Simulation summary

r2SCAN+SOC gives a (112̄0)-oriented RbCrSe₂ surface in R3m (3.8 Å film) a surface energy per unit area of 0.3 J/m^2.
PBEsol gives a (112̄0)-oriented SrMg₂F₆ surface in P3̄1m (10.5 Å film) a surface energy per unit area of 0.7 J/m^2.
PET-OMat-S (machine-learned potential) gives the (11-20) surface of Nb2W3Mo4 in P-3m1 (4.5 Å film) a surface energy per unit area of 2.7 J/m^2.
LDA predicts that a (100)-oriented CuInSn surface in P4/nmm (4.5 Å film) (remark: doubtful: it includes the strain energy of another functional's geometry) has a surface energy per unit area of 0.8 J/m^2.
MEAM (force field) gives the (11-20) surface of CoNi5 in P-6m2 (6.1 Å film) a surface energy per unit area of 2.0 J/m^2.
HISS+SOC gives the (100) surface of YPdAs in Pnma (3.5 Å film) (remark: doubtful: it includes the strain energy of another functional's geometry) a surface energy per unit area of 1.3 J/m^2.
PET-MAD-S 1.6 (machine-learned potential) gives a (100)-oriented Ta₂NbW₅ surface in I4/mmm (4.5 Å film) a surface energy per unit area of 3.1 J/m^2.
LDA predicts that the (100) surface of SrPd2P4 in I4/mmm (13.8 Å film) (remark: doubtful: it includes the strain energy of another functional's geometry) has a surface energy per unit area of 0.7 J/m^2.
BEEF-vdW gives a (112̄0)-oriented LaPt₄CuGa₂ surface in R3̄m (6.4 Å film) (remark: doubtful: it includes the strain energy of another functional's geometry) a surface energy per unit area of 1.2 J/m^2.
PBEsol gives a (100)-oriented orthorhombic inverse perovskite Sr₃SiO surface (14.1 Å film) a surface energy per unit area of 0.6 J/m^2.
r2SCAN predicts that the (110) surface of NpO2 in Fm-3m (3.8 Å film) (remark: doubtful: it includes the strain energy of another functional's geometry) has a surface energy per unit area of 1.2 J/m^2.
EAM (force field) predicts that a (010)-oriented Ta₆W₅Mo surface in Immm (13.6 Å film) has a surface energy per unit area of 2.2 J/m^2.
r2SCAN+SOC gives the (010) surface of Ba2CN2Br2 in C2/m (9.2 Å film) a surface energy per unit area of 0.4 J/m^2.
optPBE-vdW predicts that a (110)-oriented CoNi₃ surface in P4/mmm (3.5 Å film) (remark: doubtful: it includes the strain energy of another functional's geometry) has a surface energy per unit area of 2.3 J/m^2.
MEAM (force field) gives a (110)-oriented Pd₄Cu surface in I4/mmm (3.9 Å film) a surface energy per unit area of 1.7 J/m^2.
PBEsol predicts that the (10-10) surface of La2Pd6Al in P-3m1 (19.8 Å film) has a surface energy per unit area of 1.4 J/m^2.
PBEsol predicts that a (100)-oriented Pd₇In surface in I4/mmm (5.9 Å film) has a surface energy per unit area of 1.8 J/m^2.
PBEsol predicts that a (100)-oriented Sc₄Ru₃Fe surface in I4/mmm (8.9 Å film) has a surface energy per unit area of 2.0 J/m^2.
r2SCAN predicts that a (001)-oriented MgRhZn surface in I4/mmm (6.8 Å film) has a surface energy per unit area of 0.8 J/m^2.
PET-OMat-S (machine-learned potential) gives a (101̄0)-oriented Y₃MnAl₃Si₂ surface in P6̄2m (11.8 Å film) (remark: not the ground state) a surface energy per unit area of 1.3 J/m^2.
HSE06 gives a (100)-oriented MnCo surface in Pmma (11.6 Å film) (remark: doubtful: it includes the strain energy of another functional's geometry) a surface energy per unit area of 3.3 J/m^2.
r2SCAN gives a (001)-oriented Ti₂AlO₅ surface in Cmcm (9.7 Å film) a surface energy per unit area of 1.6 J/m^2.
PBEsol predicts that the (010) surface of Nb2WRuO8 in Cmmm (10.3 Å film) has a surface energy per unit area of 1.3 J/m^2.
HISS gives a (001)-oriented Co₃Si surface in Cmcm (7.3 Å film) (remark: doubtful: it includes the strain energy of another functional's geometry) a surface energy per unit area of 0.5 J/m^2.
rigid-ion Morse (force field) gives the (110) surface of Sr4CaO5 in I4/m (22.6 Å film) a surface energy per unit area of 0.9 J/m^2.
PBEsol predicts that a (112̄0)-oriented ordered PdIn₀.₅Ga₀.₅ surface in P6₃/mmc (8.3 Å film) has a surface energy per unit area of 1.3 J/m^2.
r2SCAN+SOC predicts that a (100)-oriented CaScTiPt₂ surface in I4̄m2 (6.6 Å film) has a surface energy per unit area of 1.4 J/m^2.
PBEsol gives a (112̄0)-oriented SrRhO₆I surface in P312 (5.2 Å film) a surface energy per unit area of 0.8 J/m^2.
PET-MAD-S 1.6 (machine-learned potential) gives a (110)-oriented CsCl-type LuCd surface (12.8 Å film) a surface energy per unit area of 1.2 J/m^2.
LDA gives a (010)-oriented PtAuAg₂ surface in C2/m (7.1 Å film) (remark: doubtful: it includes the strain energy of another functional's geometry) a surface energy per unit area of 1.8 J/m^2.
HSE06 gives the (010) surface of Ti4Ni2P3 in Amm2 (21.4 Å film) (remark: doubtful: it includes the strain energy of another functional's geometry) a surface energy per unit area of 2.3 J/m^2.
r2SCAN+SOC gives a (110)-oriented Zr₄WZn₃ surface in P4/mmm (9.5 Å film) (remark: doubtful: it includes the strain energy of another functional's geometry) a surface energy per unit area of 1.9 J/m^2.